First-principles data

Within G₀W₀@r2SCAN + r2SCAN+rVV10 relaxation energies, W on Sb's site in stibnite Sb2S3 (space group Pnma) (on the 4c site with 5 S neighbours at a mean 2.70 Å) (remark: spin-orbit coupling matters here, and is left out; less sure for a partly filled d or f shell; not converged with the cell's size; not checked against measurements) is found to have a transition level above valence band (+3/+2) of 0.84 eV.

Within r²SCAN, an O atom (bonded to 3 In and 1 Zn; 2.82 Å from the defect) at an O vacancy holding one H (charge +1; as H on metal; the missing O was bonded to 3 In and 1 Ga; nearest metals Ga at 1.9 Å, In at 2.2 Å, In at 2.3 Å, In at 2.7 Å and Zn at 3.0 Å) in amorphous In-Ga-Zn oxide (In:Ga:Zn = 3:1:2) (remark: such values missed their lab check; a learned potential made the glass) is found to have a quadrupole coupling C_Q of ¹⁷O of -2.34 MHz and a field-gradient asymmetry η of 0.73.

Within r2SCAN+rVV10, the etch step (*O)3Si(CH3) + HF(g) + NH3(g) → (*O)3SiF + CH4(g) + NH3(g) (HF replacing CH3, with NH3 as the proton's relay) on α-cristobalite SiO2(101) with 4.9 Si-CH3 per nm² (1.63 nm² cell) is found to have a lower bound on the transition state's imaginary frequency of 814 cm-1.

An O atom (bonded to 2 In and 1 Ga; 1.75 Å from the defect) at interstitial H (charge -1; as a hydroxyl; nearest metals In at 2.5 Å, In at 2.7 Å, In at 2.7 Å, In at 2.7 Å and In at 2.8 Å) in amorphous In-Ga oxide (In:Ga = 2:1) was studied in LAK on r2SCAN geometries (remark: such values missed their lab check; a learned potential made the glass; metals trap two of the electrons, and in HSE06 such forms are almost never as stable as charge +1; includes a lasting rearrangement of the glass), where its quadrupole coupling C_Q of ¹⁷O equals 4.05 MHz.

An ordered monolayer of the thiol C4H10S (R-SH → RS* + ½ H2, R = butyl) on clean β-Mo2N (001) surface (3.69 molecules per nm², 2 per cell) was studied in r2SCAN+rVV10 on rev-vdW-DF2 geometries (remark: this kind of calculation missed its lab check; r2SCAN+rVV10's magnetism here may be an artefact; such changes were mostly too negative), where its change in work function on coating equals -1.29 eV.

The Ta-Si pair (Ta_Hf–Si_Hf) in ordered Hf0.5Zr0.5O2 (space group #7) (polar orthorhombic phase, Hf and Zr in alternate (001) planes, charge 0, spin 1/2, about C1 symmetry, nucleus: Hf with 7 O at 2.03 to 2.29 Å, 3.74 Å from the atom with the most spin) was studied in r2SCAN on HSE06 geometries (remark: this charge is never the stable one), where its net spin on the atom (in its Voronoi cell) equals 0.008 electrons.

Within HSE06 on r2SCAN geometries, an H atom (no metal; nearest O at 2.44 and 2.65 Å; H at 0.748 Å) at an O vacancy with two H 2.4 and 2.7 Å away (charge +1; as H2; the missing O was bonded to 1 In, 1 Ga and 1 Zn; the metals nearest to the vacant site are Ga at 2.0 Å, Zn at 2.0 Å, In at 2.9 Å, Ga at 3.1 Å and Ga at 3.2 Å) in non-crystalline In–Ga–Zn oxide with [In]:[Ga]:[Zn] = 1:2:1 (remark: a learned potential made the glass; this form is never the stable one in HSE06) is found to have a net s spin on the atom (in its PAW sphere) of 0.010 electrons.

The Y-Mg pair (Y_Zr–Mg_Zr) in baddeleyite (ZrO2) (charge 0, spin 1/2, about C1 symmetry, nucleus: Zr with 7 O at 2.06 to 2.32 Å, 2.32 Å from the atom with the most spin) was studied in PBEsol on HSE06 geometries, where its net spin on the atom (in its Voronoi cell) equals -0.004 electrons.

Within ωB97M-V//ωB97X-D3(BJ), the gas-phase dissociative ionization e⁻ + Hf(NMe2)(OH)2 → Hf(OH)2 + NMe2⁺ (rearranged) + 2 e⁻ (remark: not checked against measurements) is found to have a thermochemical threshold energy at 0 K of 9.40 eV.

the gas-phase reaction MoH2Cp2 + SiH(OSiH3)3 → MoH(Si(OSiH3)3)Cp2 + H2 (second reactant: a molecular model of a hydride; surface modeled: silica) was studied in ωB97X-D3(BJ), where its reaction entropy at 298 K and 1 bar equals -76.6 J/(mol K) and its zero-point contribution to the reaction enthalpy equals -11.9 kJ/mol.

A surface Zn atom (bonded to H and 2 O; 0.3 Å above the adsorbate-free surface's top heavy atom) beside reacted SiH4 (split into SiH3 (on O) and H (on Zn)) on bare wurtzite ZnO(10-10) (coverage 0.75 per nm²) was studied in PBEsol ΔSCF on r2SCAN+rVV10 geometries (remark: its lab check passed, but had no case like this; other products may be lower), where its core-level Zn 2p3/2 binding-energy shift (relative to the substrate's own line) equals 0.55 eV.

Within rev-vdW-DF2, the band of the Hf-Cl stretch of Cl bonded to Hf (mixed with the motion of the slab's own bonds; the lower in wavenumber of 2 such; 2 modes per cell) at the reacting site after the step HfCl4 → HfCl3* + Cl* on clean p(2×2)-reconstructed Si(100) surface with asymmetric dimers (1.2 nm² cell) (remark: the product may have lower forms; less sure, as it couples to atoms that were held) is found to have a harmonic wavenumber (intensity-weighted mean) of 327 cm-1.

Within r2SCAN+rVV10, a single Pt adatom at a triangular-microfacet step edge (B step) on the (0001) face of Co (remark: this method missed its lab check on metal adatoms; the adatom is metastable, as it's lower once it enters or rearranges the surface) is found to have an adsorption energy at the step's foot, from the free atom (negative if bound) of -6.396 eV.

Within r²SCAN, an O atom (bonded to 4 Zn; 2.95 Å from the defect) at an O vacancy (charge +2; the missing O was bonded to 4 Zn; nearest metals Zn at 2.0 Å, Zn at 2.2 Å, Zn at 2.6 Å, Zn at 2.9 Å and Zn at 3.3 Å) in amorphous Ga-Zn-O with Ga:Zn = 1:5 (remark: such values missed their lab check; a learned potential made the glass) is found to have a quadrupole coupling C_Q of ¹⁷O of -2.88 MHz and a field-gradient asymmetry η of 0.85.

Within r2SCAN+rVV10, polar orthorhombic (Pca21) Hf0.5Zr0.5O2 with N on 3.12% of the anion sites and compensating vacancies on 1.56% of the O sites ((111) film at -2% biaxial strain, one quasi-random Hf16Zr16O61N2 cell, single domain, axis 1 the long one and 3 along the polarization as counted from fluorite) (remark: not checked against measurements) is found to have an elastic constant C44 of 88 GPa, an elastic constant C55 of 95 GPa and an elastic constant C66 of 129 GPa.

Interstitial K (K_i) in ordered Ga0.125Al0.875N (space group #8) (an ordered alloy) was studied in HSE (remark: this charge state isn't settled), where its distance from the K atom to its nearest neighbour, N (charge +1) equals 2.13 Å and its distance from the K atom to its nearest neighbour, N (charge -1) equals 2.15 Å.

Within r2SCAN+rVV10, the reaction Si-O + HCl → Si-Cl + H-O of one molecule with one Si-O bond in amorphous Si44O66 cell representing SiOₓ at x = 1.5 (at one 1.63 Å bond picked as typical, with the attacked Si bonded to 4 O, and the leaving O to 2 Si at an angle of 156° to the bond) (remark: this method missed its lab check on reaction energies; the glass is a bond-switching model) is found to have a reaction energy (from the free gas and the empty glass, negative if favourable) of 0.86 eV.

Within r2SCAN on r2SCAN+rVV10 geometries, a surface Al atom (bonded to 9 Al, and to W of the adsorbate; level with the adsorbate-free surface's top heavy atom) beside intact adsorbed WF6 on adsorbate-free Al(111) (coverage 0.91 per nm²) (remark: partly dissociated, with a bond stretched by over 18%; at best metastable, as a reacted form is lower) is found to have a Bader charge of Al (ground state) of 0.19 e and a Bader charge of Al (with the core hole, counting its charge) of -1.43 e.

Within r²SCAN, an In atom (bonded to 6 O at 2.08 to 2.45 Å) in amorphous In-Ga-O with In:Ga = 3:1 (defect-free, quenched sample 7) (remark: such values missed their lab check, which had only other elements; a learned potential made the glass; the sign means little, as η is near 1) is found to have a quadrupole coupling C_Q of ¹¹⁵In of -229 MHz and a field-gradient asymmetry η of 0.95.

Within r²SCAN, an O atom (bonded to 3 In and 1 Zn; 3.78 Å from the defect) at an O vacancy holding one H (charge -1; as H on metal; the missing O was bonded to 3 In and 1 Zn; nearest metals In at 1.8 Å, In at 2.2 Å, Zn at 2.2 Å, In at 2.3 Å and Zn at 3.7 Å) in non-crystalline In–Ga–Zn oxide with [In]:[Ga]:[Zn] = 2:1:2 (remark: not checked against measurements; a learned potential made the glass; it may ionize in a larger cell; metals trap two of the electrons, and in HSE06 such forms are almost never as stable as charge +1; without the cell's charged background, about 0.2 eV higher per unit of positive charge; with the core hole its sign may differ) is found to have an initial-state O 1s binding-energy shift (relative to its element's mean in the defect-free film) of 0.28 eV and an initial-state O 1s binding-energy shift (relative to the same atom without the defect) of -0.15 eV.

Within HSE, polar o-HfO2 (Pca21) with 12.5% La on the cation sublattice, 3.12% compensating vacancies on the O sublattice and sequential dopant filling of neighboring cation planes normal to the a axis (stress-free, Hf28La4O62 cell, single domain, axis 1 the long one and 3 along the polarization as counted from fluorite) (remark: not checked against measurements) is found to have a piezoelectric constant e33 of -0.68 C/m², a piezoelectric constant e31 of -0.90 C/m², a piezoelectric constant e32 of -0.75 C/m², a piezoelectric constant e15 of -0.03 C/m² and a piezoelectric constant e24 of 0.69 C/m².

The ligand transfer F* + Hhfac → hfac* + HF, which hands hfac to the added Al atom (originally bonded to 5 F) on α-AlF3(01-12) with one added AlF3 unit (1.92 nm² cell) was studied in HSE06-D3(BJ)//r2SCAN+rVV10 (remark: r2SCAN+rVV10 missed its lab check on barriers; a higher saddle may lie on the way; a lower path may exist; the barrier may be largely the molecule's release from another site; the product has a lower form), where its overall barrier (largest rise from any state to a later one, desorption included) equals 2.34 eV.

Within r2SCAN+rVV10//rev-vdW-DF2, RhCl3 on O/Rh(111) at an O precoverage of 9.9 atoms/nm² (1.01 nm² cell) (remark: the same calculation in rev-vdW-DF2 missed its lab check on clean surfaces; the layer rearranges into a higher form than its reference, and a lower one may exist; the search may have missed a lower arrangement of the layer; the slab's lower magnetic state isn't used) is found to have an adsorption energy (negative if bound) of -2.77 eV.

Be on Ga's site next to interstitial Be in wurtzite GaN (space group P63mc) (charge +1, Cs symmetry, local vibrational mode: the 2nd highest of 10) was studied in PBEsol at r2SCAN's lattice, where its harmonic wavenumber equals 795 cm-1.

Within HSE06 ΔSCF on r2SCAN+rVV10 geometries, a Cl atom (in Cl4H3N2Si2; bonded to Si; one of 4 alike) of the adsorbed product of the step N-Si(SiCl3)Cl2* + N2H4 → N-Si(SiCl3)Cl(NHNH2)* + HCl (earlier: Si2Cl6 binds at N-H and loses Cl as HCl; SiCl3 = trichlorosilyl) on (0001)-oriented β-Si3N4 with surface concentrations of 6.0 × 10¹⁴ NH2/cm² and 6.0 × 10¹⁴ NH/cm² (coverage 0.67 per nm²) (remark: its lab check passed, but had no case like this; the product may have lower forms) is found to have a core-level Cl 2p3/2 binding energy (from the vacuum level of the adsorbate-free surface, calibrated to one measured line) of 204.65 eV.

Within transition-state theory with Eckart tunneling on CCSD(T)//ωB97X-D3(BJ), the gas-phase abstraction NbF5 + GeH3 → NbF4 + GeH3F (remark: not checked against measurements; its basis overbinds saddles with such heavy atoms, so the barrier is probably too low) is found to have a log10 of the rate constant in cm³ molecule⁻¹ s⁻¹ (100 °C, high-pressure limit) of -16.7, a log10 of the rate constant in cm³ molecule⁻¹ s⁻¹ (200 °C, high-pressure limit) of -16.0, a log10 of the rate constant in cm³ molecule⁻¹ s⁻¹ (300 °C, high-pressure limit) of -15.5 and a log10 of the rate constant in cm³ molecule⁻¹ s⁻¹ (400 °C, high-pressure limit) of -15.2.

A P substitutional on Al (P_Al) in wurtzite AlN (net spin 1 μB at charge -1 and 0 μB at charge -2) was studied in HISS (remark: one charge is never the lowest (negative U); this method missed its lab check), where its transition level above valence band (-1/-2) equals 5.01 eV and its transition level below conduction band (-1/-2) equals 1.61 eV.

Within r2SCAN ΔSCF on r2SCAN+rVV10 geometries, an O atom (bonded to C, and to Hf of the surface) of intact adsorbed acetic acid on hydroxylated monoclinic HfO2(-111), with 2.3 terminal OH, 2.3 bridging OH and 2.3 H2O per nm² (coverage 0.76 per nm²) (remark: its lab check passed, but had no case like this; at best metastable, as a reacted form is lower) is found to have a core-level O 1s binding energy (from the vacuum level of the adsorbate-free surface, calibrated to one measured line) of 537.45 eV, a core-level O 1s binding-energy shift (relative to the substrate's own line) of 2.71 eV, an initial-state part of the O 1s shift (relative to the substrate's own line) of 1.50 eV and a final-state (screening) part of the O 1s shift (relative to the substrate's own line) of 1.21 eV.

Within ωB97M-V//ωB97X-D3(BJ), the gas-phase dissociative ionization e⁻ + Co(CO)(NO)(py) → Co(NO)(py) + CO⁺ + 2 e⁻ (py: pyridine) (remark: not checked against measurements; the double hybrid and the other functionals disagree; spin-contaminated) is found to have a thermochemical threshold energy at 0 K of 15.44 eV.

The vacancy-vacancy pair (V_Si–V_C) in 4H-SiC (space group #186) (in its lowest form at each charge) was studied in DD-r2SCAN (remark: not checked against measurements), where its lowest principal value of the elastic dipole (positive if it expands the crystal) (charge -1, Fermi level at the valence band top) equals -7.6 eV, its middle principal value of the elastic dipole (positive if it expands the crystal) (charge -1, Fermi level at the valence band top) equals 0.1 eV and its highest principal value of the elastic dipole (positive if it expands the crystal) (charge -1, Fermi level at the valence band top) equals 6.2 eV.

Within harmonic transition-state theory on r2SCAN+rVV10//rev-vdW-DF2, the reaction SiHCl3* → SiCl3* + H* on Si-terminated TaSi2(10-12) precovered with 6.5 I per nm² (1.53 nm² cell) (remark: the same calculation in rev-vdW-DF2 missed its lab check on clean surfaces' barriers; the surface itself rearranges; an adsorbed state may be short-lived; the barrier may be too high, as the path starts above the reactants' lowest state; the layer rearranges into a higher form than its reference, and a lower one may exist; the search may have missed a lower arrangement of the layer; may be too fast, as any rise to the separated fragments isn't counted) is found to have a log10 of the forward rate constant in s⁻¹ (200 °C) of -22.9, a log10 of the forward rate constant in s⁻¹ (300 °C) of -16.9 and a log10 of the forward rate constant in s⁻¹ (400 °C) of -12.7.

Within DD-PBE0, interstitial oxygen in amorphous gallium zinc oxide (Ga:Zn = 5:1) (at a site where it rests at charge 0 as a peroxide ion, with O bonded to Ga at 1.90 Å, Ga at 2.23 Å, Zn at 2.36 Å, and O bonded to Ga at 1.96 Å, Ga at 2.08 Å) (remark: a learned potential made the glass; not checked against measurements, and a related check on crystals missed; a single hole may be bound too weakly; one site in one model; a lower form exists) is found to have a transition level below conduction band (-1/-2) of 2.75 eV and a transition level above valence band (-1/-2) of 2.20 eV.